Compound & Case & Functional & Remark & Result \\
\hline
O vacancy near the SiO$_{2}$/Si$_{0.75}$Ge$_{0.25}$(110) interface, with Si$_{0.75}$Ge$_{0.25}$ strained to Si & 4.3 Å into the amorphous SiO2 from interface 1, at a site bonded to 2 Si & HSE06 & one site in one model; this method missed its lab check & Hubbard U of the defect level, U_eff, with q = +1 as the middle charge state -2.12 eV \\
interstitial O in amorphous InGaZnO4 of low density (5.53 g/cm³) & at a site where it rests at charge 0 as a peroxide ion, with O bonded to Zn at 2.00 Å, Ga at 2.05 Å, In at 2.38 Å, and O bonded to Zn at 1.97 Å, Zn at 2.11 Å & r²SCAN & a learned potential made the glass; not checked against measurements, and a related check on crystals missed; a single hole may be bound too weakly; one site in one model; includes a lasting rearrangement of the glass & correlation energy U including structural relaxation 0.75 eV \\
vacant Si site near the interface between a SiO$_{2}$ overlayer and Si$_{0.5}$Ge$_{0.5}$(001) constrained to the in-plane lattice of Si & 2.2 Å into the Si0.5Ge0.5 from interface 1, at a site bonded to 2 Ge + 2 Si & TASK & one site in one model; not converged with the cell's size; the same calculation in HSE06 missed its lab check & Hubbard U of the defect level, U_eff, with q = -1 as the middle charge state 0.37 eV \\
a Ge vacancy near the interface of HfO2 on Ge(001) & 1.8 Å into the Ge from interface 1, the upper (001) face of Ge against HfO2, at a site bonded to 4 Ge & HSE06 & one site in one model; the defect moves or rebonds away from this site; includes a wider rearrangement of the stack; this method missed its lab check & Hubbard U of the defect level, U_eff, with q = +3 as the middle charge state 0.07 eV \\